Simulation summary

Q: What does r2SCAN+rVV10 give for the band of the scissor of CH2 bonded to C and N (mixed with the antisymmetric deformation of CH3 bonded to C; 2 modes per cell) at the reacting site before the step O-H* + O-SiH2(NEt2)* → (O)2SiH2* + HNEt2 (earlier: SiH2(NEt2)2 binds at O-H and loses NEt2 as HNEt2) on a-InGaZnO$_4$ surface at a coverage of 6.9 OH/nm² (1.2 nm² cell) (remark: not checked against measurements; one small patch, and a learned potential made the glass)?
A: The IR intensity per cell with the field normal to the surface is 4.4 km/mol.

Q: What does rev-vdW-DF2 give for the band of the rock of CH2 bonded to two C (mixed with the Si-O stretch of OH bonded to Ir and Si; bend of CH bonded to two C and Ir; the 2nd highest in wavenumber of 5 such; one mode per cell) at the reacting site after the step O-H* + Ir(EtCp)(cod) → O-Ir(cod)* + EtCpH (cod = 1,5-cyclooctadiene) on OH-terminated α-cristobalite SiO$_2$(101) with 4.9 single Si-OH groups per nm² (1.6 nm² cell) (remark: not checked against measurements; the product may have lower forms)?
A: The IR intensity per cell with the field normal to the surface is 5.5 km/mol.

Task: estimate the PBEsol result for the band of the bend of IrH bonded to 9 Ir (the lower in wavenumber of 2 such; one mode per cell) at the reacting site before the step Br* + H* → HBr (earlier: HBr dissociates at a bond to H) on Ir(111) (clean) (1.0 nm² cell) (remark: not checked against measurements).
Answer: IR intensity per cell with the field normal to the surface 0.0 km/mol

Task: estimate the rev-vdW-DF2 result for the band of the bend of NH bonded to two Si (mixed with the antisymmetric Si-N stretch of NH bonded to two Si; one mode per cell) at the reacting site after the step N-H* + Hf(OMe)4 → N-Hf(OMe)3* + MeOH on β-Si3N4(0001) with 6.0 NH2 and 6.0 NH per nm² (1.5 nm² cell) (remark: not checked against measurements; the product may have lower forms).
Answer: IR intensity per cell with the field normal to the surface 12 km/mol

Task: estimate the r2SCAN+rVV10 result for the band of the Mo-C stretch of CH3 bonded to Mo and Si (mixed with the skeletal bend at Si bonded to three C and three Mo; one mode per cell) at the reacting site before the step F* + SiMe3* → SiMe3F (earlier: SiMe3F dissociates at its bond to F) on bare Mo(110) (1.1 nm² cell) (remark: not checked against measurements).
Answer: IR intensity per cell with the field normal to the surface 5.7 km/mol

Q: What does r2SCAN+rVV10 give for the band of the skeletal bend at C bonded to two C and O (mixed with the skeletal bend at Ir bonded to four O and Si; the 4th highest in wavenumber of 4 such; 2 modes per cell) at the reacting site after the step Si-H* + Ir(acac)3 → Si-Ir(acac)2* + Hacac on Si(100)-(2×1), with one H on each dimer atom (1.2 nm² cell) (remark: not checked against measurements; the product may have lower forms)?
A: The IR intensity per cell with the field normal to the surface is 0.0 km/mol.

Task: estimate the r2SCAN+rVV10 result for the band of the Hf-O stretch of O bonded to Hf and Mo (mixed with the Mo-O stretch of O bonded to three Hf and Mo; Hf-O stretch of O bonded to two Hf and Mo; one mode per cell) at the reacting site after the step MoO2Cl2 → MoO2Cl* + Cl* on (-111)-oriented monoclinic HfO$_2$ with a bare surface (1.3 nm² cell) (remark: not checked against measurements; the product may have lower forms).
Answer: IR intensity per cell with the field normal to the surface 28 km/mol

Q: What does rev-vdW-DF2 give for the band of the symmetric Al-O stretch of O bonded to three Al (mixed with the rock of CH3 bonded to Al; one mode per cell) at the reacting site after the step O-SiMe3* + AlMe3 → O-AlMe2* + SiMe4 (earlier: SiMe3(NMe2) binds at O-H and loses NMe2 as HNMe2) on (0001)-oriented α-Al$_2$O$_3$ with a hydroxylated surface (15.3 bridging OH sites/nm²) (1.4 nm² cell) (remark: not checked against measurements; the product may have lower forms; less sure, as it couples to atoms that were held)?
A: The IR intensity per cell with the field normal to the surface is 0.5 km/mol.

Q: What does PBEsol give for the band of the antisymmetric Zr-O stretch of O bonded to Hf and three Zr (mixed with the Zr-O stretch of O bonded to Hf and two Zr; one mode per cell) at the reacting site after the step HfCl3* → HfCl2* + Cl* (earlier: HfCl4 dissociates at its bond to Cl) on (-111)-oriented monoclinic ZrO$_2$ with a bare surface (1.3 nm² cell) (remark: not checked against measurements; the product may have lower forms; less sure, as it couples to atoms that were held; rough, from few k-points)?
A: The per-cell infrared absorption intensity summed over x and y in the surface plane is 39 km/mol.

Task: estimate the r2SCAN+rVV10 result for the band of the rock of CH3 bonded to Si (mixed with the rock of CH3 bonded to Ru and Si; one mode per cell) at the reacting site after the step SiHMe3 → SiMe3* + H* on bare Ru(0001) (1.0 nm² cell) (remark: not checked against measurements; the product may have lower forms).
Answer: IR intensity per cell with the field normal to the surface 0.5 km/mol

Q: What does r2SCAN+rVV10 give for the band of the bend of OH bonded to two La (mixed with the bend of OH bonded to three La; the 3rd highest in wavenumber of 3 such; one mode per cell) at the reacting site before the step O-H* + MoO2Cl2 → O-MoO2Cl* + HCl on La$_2$O$_3$(0001) (hexagonal, hydroxylated, 10.0 OH/nm²) (1.2 nm² cell) (remark: not checked against measurements; one of several forms of this termination)?
A: The IR intensity per cell with the field normal to the surface is 14 km/mol.

Q: What does rev-vdW-DF2 give for the band of the scissor of BH2 bonded to Ge (one mode per cell) at the reacting site after the step BH3(g) → BH2* + H* (at two bonded surface atoms (bare Ge and bare Ge)) on otherwise H-terminated Ge(110) (1.4 nm² cell) (remark: not checked against measurements; the product may have lower forms)?
A: The IR intensity per cell with the field normal to the surface is 13 km/mol.